DFT results

hexagonal Sr4Ni3O9 (space group P-6) by r2SCAN => V/N 13 Å³/atom